Calculated properties

With MACE-MPA-0 (machine-learned potential), we obtain for 3C-SiC (F-43m) (+1% uniaxial strain along [001]) an energy relative to the unstrained cell of 0.807 meV/atom and a uniaxial stress, positive in tension of 2.460 GPa. Calculations on CoNiSi4 (R-3m) (+3% (0001) biaxial strain, out-of-plane dimension fixed) with CHGNet 0.3.0 (machine-learned potential) yield an energy relative to the unstrained cell of 21.86 meV/atom and a mean in-plane stress, positive in tension of 7.625 GPa. With DFT (PBE), we obtain for Ba2SrTi3O9 (Cmmm) (-2.4% axial strain in the [010] direction) an energy relative to the unstrained cell of 6.412 meV/atom and a uniaxial stress, positive in tension of -6.794 GPa. With DFT (r2SCAN), we obtain for Nb2O5 (Pbam) (+0.5% axial strain in the [010] direction) an energy relative to the unstrained cell of 0.009 meV/atom and a uniaxial stress, positive in tension of 0.060 GPa. With rigid-ion Morse (force field), we obtain for quartz-type GeO2 (+1.5% axial strain in the [11-20] direction) an energy relative to the unstrained cell of 0.523 meV/atom and a uniaxial stress, positive in tension of 0.690 GPa. Calculations on Na2PO8Cl (P3) (-3% axial strain in the [0001] direction) with RPBE (remark: doubtful: it relaxed to a cell whose proportions differ from the given one's by over 8%) yield an energy relative to the unstrained cell of 1.167 meV/atom and a uniaxial stress, positive in tension of -0.403 GPa. Calculations on HfNbN2 (C2/m) (-1.2% axial strain in the [100] direction) with PET-OMat-S (machine-learned potential) yield an energy relative to the unstrained cell of 2.101 meV/atom and a uniaxial stress, positive in tension of -4.862 GPa. Calculations on K2TaNbO6 (P4/mmm) (+3.6% shear strain between [001] and [100]) with DFT (PBEsol) yield an energy relative to the unstrained cell of 5.030 meV/atom and a shear stress of 3.510 GPa. Calculations on Ta2NbN3 (Cm) (under biaxial strain of +2% in the (001) plane) with revTPSS yield an energy relative to the unstrained cell of 18.57 meV/atom and a mean in-plane stress, positive in tension of 13.44 GPa. With MACE-MPA-0 (machine-learned potential), we obtain for TiWNi4 (C2/m) (under biaxial strain of -2% in the (010) plane) an energy relative to the unstrained cell of 7.682 meV/atom and a mean in-plane stress, positive in tension of -4.800 GPa. Calculations on CuZnSe2 (R3m) (under biaxial strain of -1% in the (0001) plane) with PET-OMat-S (machine-learned potential) yield an energy relative to the unstrained cell of 1.221 meV/atom and a mean in-plane stress, positive in tension of -0.873 GPa. With revPBE+D3, we obtain for Sr2CaO3 (P-3m1) (under biaxial strain of -1.2% in the (0001) plane) an energy relative to the unstrained cell of 2.781 meV/atom and a mean in-plane stress, positive in tension of -2.345 GPa. With TPSS, we obtain for a 2D sheet of PbO (+1.5% in-plane biaxial strain) an energy relative to the unstrained cell of 2.726 meV/atom and a mean in-plane stress, positive in tension of 0.799 N/m. With PET-MAD-S 1.6 (machine-learned potential), we obtain for PtPdSi2 (Pmn21) (+1.5% axial strain in the [010] direction) an energy relative to the unstrained cell of 1.477 meV/atom and a uniaxial stress, positive in tension of 2.158 GPa. Calculations on Al2WMo (C2/m) (under biaxial strain of -2% in the (001) plane) with PET-MAD-S 1.6 (machine-learned potential) yield an energy relative to the unstrained cell of 15.44 meV/atom and a mean in-plane stress, positive in tension of -8.326 GPa. With CHGNet 0.3.0 (machine-learned potential), we obtain for NaLiBa2As2 (P-62m) (under biaxial strain of +3% in the (10-10) plane) an energy relative to the unstrained cell of 4.079 meV/atom and a mean in-plane stress, positive in tension of 0.782 GPa. With PET-MAD-S 1.6 (machine-learned potential), we obtain for high-temperature clinoenstatite (MgSiO3) (under biaxial strain of -1.5% in the (001) plane) an energy relative to the unstrained cell of 2.879 meV/atom and a mean in-plane stress, positive in tension of -2.917 GPa. Calculations on GeSiN2O (P21) (under biaxial strain of +3% in the (100) plane) with DFT (PBE) yield an energy relative to the unstrained cell of 16.46 meV/atom and a mean in-plane stress, positive in tension of 6.734 GPa. With PET-OMat-S (machine-learned potential), we obtain for RuCoNi3Al5 (Amm2) (+3% uniaxial strain along [010], other dimensions held) an energy relative to the unstrained cell of 9.578 meV/atom and a uniaxial stress, positive in tension of 8.052 GPa. Calculations on Al2TaNbS8 (C2) (under biaxial strain of -3% in the (001) plane) with MACE-MPA-0 (machine-learned potential) yield an energy relative to the unstrained cell of 5.146 meV/atom and a mean in-plane stress, positive in tension of -1.031 GPa. With optB88-vdW, we obtain for Zn2AsBr (R3m) (shear strain of +0.75% between the [0001] and [1-100] directions) an energy relative to the unstrained cell of 0.039 meV/atom and a shear stress of 0.057 GPa. Calculations on NbSn2S3Se3 (P3m1) (-1.5% biaxial strain in the (0001) plane) with DFT (LDA) (remark: doubtful: it includes the strain energy of another functional's geometry) yield an energy relative to the unstrained cell of 0.868 meV/atom. With MACE-MPA-0 (machine-learned potential), we obtain for CuIn5O8 (F-43m) (+1.5% axial strain in the [001] direction) an energy relative to the unstrained cell of 0.867 meV/atom and a uniaxial stress, positive in tension of 1.349 GPa. Calculations on Li2HfWO6 (C2) (+1.6% uniaxial strain along [001]) with CHGNet 0.3.0 (machine-learned potential) yield an energy relative to the unstrained cell of 0.751 meV/atom and a uniaxial stress, positive in tension of 1.147 GPa.